DFT results

compound	symmetry	case	functional	remark	result
vacancy-ordered double perovskite Rb2ZrI6	Fm-3m, #225	-	r2SCAN+rVV10	-	ρ_calc 4.48 g/cc; energy relative to the most stable decomposition products 9 meV per atom; cohesive energy (E_coh) 3.21 eV/atom
BeWN2 (10-10)	P6_3mc, #186	-	DFT-r2SCAN	-	work function Φ 4.14 eV
lithium-doped SnS containing 10 mol% SnSe, with a dopant concentration of 10^19.42 cm⁻³, after growth in 10^−1.5 bar of hydrogen at 200 °C and anion share 1 followed by annealing at 200 °C	-	-	our DFT code (r2SCAN)	hydrogen from H2 or its compound with the anion, whichever gives it the lower chemical potential; in holes, at the solubility limit	log10 of the doping limit in cm⁻³ 19.83
Hf8Ni9Sn8	P-4m2	-	DFT-r2SCAN	-	ρ_calc 10.64 g/cc; energy relative to the most stable decomposition products 19 meV per atom; cohesive energy (E_coh) 5.39 eV/atom; DOS at the Fermi level 0.15 per eV per atom
GeOF2	P2_1/c, #14	-	r2SCAN+rVV10	-	ρ_calc 4.98 g/cc; energy relative to the most stable decomposition products -6 meV per atom; cohesive energy (E_coh) 4.49 eV/atom
strontium hydride iodide	P4/nmm, #129	-	DFT-HSE06	-	computed band gap 4.03 eV
HS–Si–NH–Si(O)–PH2 dimers at −1% strain	-	-	Quantum ESPRESSO (PBE, equivalent core)	-	Si 2p chemical shift for the left atom 1.20 eV; Si 2p binding energy shift of the right atom 1.48 eV
crystal of silicon grown at 900 °C with boron impurities at a density of 10^18.6 cm⁻³	-	-	VASP (PBEsol with hybrid band edges)	an upper limit	log10 of the compensating charge concentration in cm⁻³ 12
ThP2 (110)	P2_1/m, #11	-	r2SCAN+rVV10	-	surface formation energy 0.92 J m⁻²
Ba2OSe	P4/nmm	-	DFT-r2SCAN	-	atomic volume 29.6 Å³ per atom
Sr2PdAg	Amm2, #38	-	DFT-r2SCAN	-	atomic volume 29.3 Å³ per atom
MoS2: monolayer MoS2 with 1 Mo and 3 Si added, structure d4c6d3	-	-	our DFT code (PBEsol)	-	E_rel (start = 0) -1.61 eV
K2NiF4-type Rb2ZnF4	I4/mmm	-	DFT-r2SCAN	-	atomic volume 16.7 Å³ per atom
HfAu (110)	P4/nmm, #129	-	DFT-PBE	-	work function Φ 4.40 eV
AgMgCl3	R-3, #148	-	DFT-r2SCAN	-	computed direct band gap 3.72 eV
Cs3TlV2O6F2	P-3m1, #164	-	G0W0@r2SCAN	-	computed E_g,dir − E_g (G0W0, no excitonic effects) 0.03 eV
defect chalcopyrite zinc gallium telluride (103)	-	-	DFT-r2SCAN	-	surface formation energy 0.40 J m⁻²
DyNi12B6	R-3m, #166	-	DFT-r2SCAN	4f moments left out	magnetic moment 0.00 μ_B/atom
HoRhSi3	I4mm	-	DFT-r2SCAN	4f moments left out	magnetic moment 0.00 μ_B/atom
Ce3Ni2B2N3	I4/mmm, #139	-	r2SCAN+rVV10	-	ΔH_f -1.26 eV/atom
Cs2Mg2(SO4)3	P213	(110) surface	DFT-r2SCAN	-	surface formation energy 0.73 J m⁻²
Li6SnGe2O9	C2/m, #12	-	DFT-r2SCAN	-	atomic volume 8.9 Å³ per atom
hafnium(IV) nitride	P2_1/m, #11	-	DFT-r2SCAN	-	ΔH_f -1.80 eV/atom
Si: silicon with 1 Al and 1 F added, in charge state +1, structure a33fa4	-	-	our DFT code (PBEsol)	-	E_rel (start = 0) -0.31 eV
WSe2-based alloy (WS2 fraction: 30%, dopant: Nb, doping level: 10^20.7/cm³, growth temp.: 950 °C, anion share: 0.9)	-	-	our DFT code (r2SCAN)	-	log10 hole carrier concentration (cm-3) 20.70; acceptor level E_A 0.0905 eV; dopant supersaturation -0.0135 eV
Tl2CaO4	Fd-3m, #227	-	DFT-r2SCAN	-	ρ_calc 7.77 g/cc; energy relative to the most stable decomposition products 21 meV per atom; cohesive energy (E_coh) 3.99 eV/atom
NaAs4O6I (0001)	P6/mmm, #191	-	DD-RSH-CAM, with the vacuum from r2SCAN+rVV10	-	depth of the valence band maximum below the vacuum level from DD-RSH-CAM 6.92 eV; electron affinity χ calculated with DD-RSH-CAM 2.40 eV
K2BaV4N8	P4mm, #99	-	DFT-r2SCAN	-	magnetic moment 0.00 μ_B/atom
Tl3AlTeI4	P1, #1	-	DFT-HSE06	-	computed direct band gap 2.48 eV
NaNb2O4 (010)	Pmm2, #25	-	DFT-r2SCAN	-	surface formation energy 0.61 J m⁻²
Ni3Cu2Sb6	P-3m1, #164	-	DFT-r2SCAN	-	atomic volume 19.0 Å³ per atom
LaRh2In (110)	Fm-3m, #225	-	DFT-PBE	-	surface formation energy 0.73 J m⁻²